Calculated properties

[DFT (PBEsol)] Au3In3S3Te2Se in Cm: volume = 27.6 Å³ per atom
[PET-MAD-S 1.6 (machine-learned potential)] HgZn7S7Se in P3m1: lowest zone-center optical phonon frequency (negative if imaginary) = 19.32 cm⁻¹
[PET-OMat-S (machine-learned potential)] VMo2Si3C6 in P3m1: volume = 11.4 Å³ per atom
[DFT (r2SCAN)] Ti5Nb in Amm2: electronic density of states near the Fermi level (within about 0.2 eV) = 1.184 states/eV per atom
[DFT (PBEsol)] CsOsF6 (caesium hexafluoroosmate(V)) in R-3m, -0.5% axial strain in the [1-100] direction: net spin moment = 0.38 μ_B/atom
[LDA+SOC] TiFeBC in P4/nmm (remark: not the ground state): electronic density of states near the Fermi level (within about 0.2 eV) = 0.445 states/eV per atom, max. atomic spin moment ms = 1.264 μ_B, magnitude of the largest atomic orbital magnetic moment = 0.040 μ_B
[DFT (r2SCAN)] K3BiAs6Se12 in P-3: volume = 30.0 Å³ per atom
[DFT (PBEsol)] BaRhCoSnSi in Imm2, cell parameters taken from SrRhCoSnSi: computed E_gap = 0.00 eV
[PET-OMat-S (machine-learned potential)] ScTiZr6 in P-6m2: lowest zone-center optical phonon frequency (negative if imaginary) = 82.45 cm⁻¹
[DFT (r2SCAN)] Ta4W5 in P-3m1: volume = 16.7 Å³ per atom
[hybrid DFT (HSE06)] Mn5Ru in Amm2 (remark: doubtful: it relaxed to a cell whose proportions differ from the given one's by over 8%): computed E_gap = 0.00 eV
[hybrid DFT (HSE06)] cubic perovskite strontium nickelate: computed E_gap = 0.00 eV
[PET-OMat-S (machine-learned potential)] scheelite-type yttrium vanadate, (100) biaxial strain, ε∥ = +2.4%, ε⊥ = 0: elastic strain energy = 12.36 meV/atom, average in-plane stress (σxx + σyy)/2 (tensile > 0) = 6.404 GPa
[hybrid DFT (HSE06)] ordered Sr0.5Ca0.5F2 in P4/mmm, -1% isotropic strain within the (001) plane: out-of-plane strain ε⊥ for the (001) orientation = 0.609 %
[DFT (r2SCAN)] Fe2CoAl2Ga2 in Fmmm, -4.5% biaxial strain in the (001) plane: electronic density of states near the Fermi level (within about 0.2 eV) = 0.382 states/eV per atom, elastic strain energy = 72.28 meV/atom, average in-plane stress (σxx + σyy)/2 (tensile > 0) = -22.00 GPa
[MACE-MPA-0 (machine-learned potential)] In3Al2BP6 in P3m1: formation energy per atom = -0.17 eV/atom
[DFT (r2SCAN)] Zn4ScAlO7 in P63/mmc: formation energy per atom = -2.40 eV/atom
[PET-MAD-S 1.6 (machine-learned potential)] Pb2Sn3HgTe6 in C2/m: formation energy per atom = -0.32 eV/atom
[PBE0] B7N3P3As in Imm2: computed Eg (direct) = 1.875 eV
[SOGGA] BaZn2 in Imma: volume = 24.0 Å³ per atom
[rVV10] C5H10N2NiO8 in P-1: net spin moment = 0.08 μ_B/atom
[SevenNet-0 (machine-learned potential)] BaCoGa6 in P4/mmm: bulk modulus K = 63 GPa
[DFT (r2SCAN)] Mn3AuN in P-4m2 (remark: doubtful: two programs disagree under PBEsol): formation energy per atom = -0.54 eV/atom
[MACE-MPA-0 (machine-learned potential)] MoCo5Si4 in P4/mmm: bulk modulus K = 252 GPa